First-principles data

Compound; Space group; System; Theory; Remark; Calculated energy band gap [eV]
Sr2Au3Al4As; P-4m2; -; r2SCAN+rVV10; -; 0.00
CrMoP2; No. 164; SL with (m, n) = (1, 1); vdW-DF2; -; 0.00
TaTiSi; No. 125; SL with (m, n) = (2, 2); HSE03; -; 0.00
SrMgBi; I4/mmm; -; PBEsol+D3; -; 0.00
Ga2AlInPAs3; No. 6; SL with (m, n) = (3, 3); hybrid DFT (HSE06); -; 1.26
Na2SrCaSb2; P-4m2; 3 + 3 superlattice; hybrid DFT (HSE06); -; 2.15
Hf2Zr2C; P4/mmm; 3 + 3 superlattice; DFT (r2SCAN); -; 0.00
Ta4CuGa; No. 97; -; DFT (r2SCAN); -; 0.00
SrLiBiTe3; No. 11; -; hybrid DFT (HSE06); -; 1.76
CrIrNi; P21/m; -; MVS; -; 0.00
GeSeS; No. 14; SL with (m, n) = (2, 2); GLLB-SC; -; 3.03
BaZnSbF; No. 129; -; optPBE-vdW; -; 0.00
LaFeC2; Cc; -; PBEsol+DMFT; -; 0.00
Ba2CuO3; No. 71; -; hybrid DFT (HSE06); -; 0.00
Fe3Pt4Ni; I4/mmm; -; DFT-PBEsol; -; 0.00
B2AsP; No. 115; SL with (m, n) = (2, 2); DFT (LDA); -; 0.85
Ag2SnAsSe2S2; No. 1; SL with (m, n) = (1, 1); MS1; -; 0.00
CuSF; No. 12; -; r2SCAN+D3(BJ); -; 0.00
3R-MoS2; R3m; -; HISS; -; 1.46
CaMgPN3; Cm; 1 + 1 superlattice; hybrid DFT (HSE06); -; 4.08
Ni2MnFe; No. 123; SL with (m, n) = (1, 1); r2SCAN-L; not the ground state; 0.00
SrCaGe2O6; No. 123; SL with (m, n) = (1, 1); hybrid DFT (HSE06); -; 2.44
Al2Si2SbP; No. 6; SL with (m, n) = (1, 1); AM05; -; 0.39
CaMgZn2O2S2; No. 156; SL with (m, n) = (1, 1); sX-LDA; -; 2.69